DFT results

| crystal | symmetry | system | functional | remark | result |
|---|---|---|---|---|---|
| TaSi2 | P6_222 | free-standing 0.87 nm thick (0001) film, 4-layer slab | r²SCAN | - | relaxed interlayer distance between layers 1 and 2 from the top 2.212 Å; relaxed interlayer distance between layers 2 and 3 from the top 2.197 Å; relaxed interlayer distance between layers 3 and 4 from the top 2.212 Å |
| W substituting for Ru at the Σ5 (210)[001] symmetric tilt grain boundary in RuAl with the CsCl structure | - | solute coverage of one atom per 1.19 nm² | r²SCAN | not checked against measurements | min E_seg vs. substitutional solute in bulk RuAl (E_seg < 0: segregation favored) -1.84 eV |